DFT results

According to r2SCAN+D3(BJ), rhenium substituting for selenium (site 1 of 3) in hafnium triselenide [P2₁/m, no. 11] (1/24 substitution) has a substitution energy of 2.60 eV. At the r2SCAN+SOC level, lanthanum substituting for strontium (16-fold site) in Sr₂Pd₅P₂ [P4/mmm, no. 123] (1/8 substitution) (remark: doubtful: it includes the strain energy of another functional's geometry) shows a substitution energy of -0.95 eV. According to r2SCAN meta-GGA, Te substituting for Se in Sc2Se [P-3m1] (1 in 9) has a substitution energy of 1.55 eV. At the r2SCAN+rVV10 level, In substituting for Hg in HgZnS2 [P-4m2] (1 in 8) (remark: doubtful) shows a substitution energy of -0.25 eV. At the r2SCAN meta-GGA level, chlorine substituting for sulfur (next to 4 Cd) in CdHgS₂ [P3m1, no. 156] (1/16 substitution) shows a substitution energy of 0.24 eV. According to DFT (PBEsol), gallium substituting for zinc (site 2 of 3) in Mg₃Cd₂Zn₃Se₈ [Pm, no. 6] (1/6 substitution) has a substitution energy of 1.01 eV. According to DFT (PBEsol), bromine substituting for iron (4-fold site) in iron(II,III) oxide [Fd-3m, no. 227] (1/12 substitution) has a substitution energy of 3.60 eV. At the HSE06 hybrid DFT level, platinum substituting for copper in Au₃Cu₂ [I4/mmm, no. 139] (1/10 substitution) (remark: doubtful: it includes the strain energy of another functional's geometry) shows a substitution energy of 0.05 eV. According to r2SCAN+rVV10, Fe substituting for Al in RuAl2 [Fddd] (1 in 32) has a substitution energy of 1.87 eV. According to DFT (PBEsol), tantalum substituting for niobium (site 1 of 5) in TiNb₁₀ [C2/m, no. 12] (1/30 substitution) has a substitution energy of 0.01 eV. According to HSE06 hybrid DFT, Zr substituting for V in Ta2VMoC2 [P3m1] (1 in 4) has a substitution energy of 0.14 eV. According to PET-OMat-S (machine-learned potential), silicon substituting for germanium in BaAuAl₂Ge [I4mm, no. 107] (1/5 substitution) has a substitution energy of 0.27 eV. According to DFT (PBEsol), aluminum substituting for silicon (site 5 of 8) in GeSi₄C₂ [Cm, no. 8] (1/24 substitution) has a substitution energy of 0.56 eV. At the r2SCAN meta-GGA level, Ca substituting for Mg in Mg2Pt3Si [R-3m] (1 in 8) shows a substitution energy of -0.52 eV. According to SevenNet-0 (machine-learned potential), Br substituting for O in Sc9In3O2 [P-3m1] (1 in 4) has a substitution energy of 5.20 eV. According to DFT-LDA, Al substituting for Ga in Sc3GaO [P63/mmc] (1 in 6) (remark: doubtful: it includes the strain energy of another functional's geometry) has a substitution energy of 0.40 eV.